Calculated properties

crystal & case & theory & remark & dopant segregation energy E$_{seg}$ referenced to the film's middle layers (negative when segregation is favoured) [eV per Y] \\
\hline
free-standing (001) slab of polar orthorhombic (Pca21) Hf$_{0.5}$Zr$_{0.5}$O$_2$ with 6 cation layers & polar axis c, Hf and Zr in alternate planes, 1×2 cell, with 2 × (OH⁻ added on the positive face and H⁺ added on the negative face), doped with 2 Y for Hf and 1 O vacancy per 53 Å² cell, dopants in the outermost cation layer at the polarization's positive face & r2SCAN on r2SCAN+rVV10 geometries & the same calculation in r2SCAN+rVV10 missed its lab check; includes a lasting rearrangement of the host; the doped film is only metastable with the dopants in the middle; includes a lasting rearrangement of the host with the dopants in the middle & -0.289 \\
free-standing (100) slab of polar orthorhombic (Pca21) ZrO$_2$ with 6 cation layers & polar axis c, 1×2 cell, bare, doped with 2 Y for Zr and 1 O vacancy per 51 Å² cell, dopants in the second cation layer & PBEsol on r2SCAN+rVV10 geometries & the same calculation in r2SCAN+rVV10 missed its lab check; the doped film is only metastable; the doped film is only metastable with the dopants in the middle & -0.123 \\
a free-standing (0001) film of 7 cation layers cut from α (corundum, R-3c) Al2O3 & indexed on a 4.8 × 4.8 × 13.0 Å cell, 2×2 cell, bare, doped with 1 Y for Al per 78 Å² cell, dopants in the second cation layer & one-shot HSE06 on r2SCAN+rVV10 orbitals and geometries & the same calculation in r2SCAN+rVV10 missed its lab check & -0.131 \\
free-standing (001) slab of monoclinic (P21/c) HfO$_2$ with 6 cation layers & 2×1 cell, bare, doped with 2 Y for Hf and 1 O vacancy per 53 Å² cell, dopants in the outermost cation layer & r2SCAN+rVV10 & this method missed its lab check; the doped film is only metastable with the dopants in the middle & -1.151 \\